Simulation summary

At the transition-state theory on HSE06//r²SCAN+rVV10 with r²SCAN+rVV10's prefactor level, an isolated Cu adatom on clean m-HfO2(-111) (remark: the same calculation in r2SCAN+rVV10 missed its lab check on barriers) shows a rate per path of hopping in the easiest direction (25 °C) of 29 s⁻¹, a rate per path of hopping in the easiest direction (100 °C) of 5500 s⁻¹, a rate per path of hopping in the easiest direction (250 °C) of 2.2e+06 s⁻¹ and a rate per path of hopping in the easiest direction (400 °C) of 6e+07 s⁻¹.

According to hybrid DFT (HSE06), the (C(O)–H(i)) defect complex in alpha-quartz silicon(IV) oxide [P3221, No. 154] (spin state with total moment 0 μB for defect charge +1 and 1 μB for defect charge 0) has a transition level above valence band (+1/0) of 1.60 eV and a transition level below conduction band (+1/0) of 6.22 eV.

According to harmonic transition-state theory on RPBE//rev-vdW-DF2, loss of one Br atom from adsorbed SiBr3N(CH3)2 to the surface, forming SiBr2N(CH3)2* and Br*, on Si-terminated TiSi2 (C54) (111) has a log10 of the backward rate constant in s⁻¹ (300 °C, per site at unit coverages) of 0.7 and a log10 of the reaction probability per collision from the gas (300 °C) of -15.2.

At the CCSD(T)//ωB97X-D3(BJ) level, electron-impact cracking of GeHF2Cl gas to GeHFCl⁺ + F + 2e⁻ (remark: not checked against measurements) shows a thermochemical threshold energy at 0 K of 13.96 eV.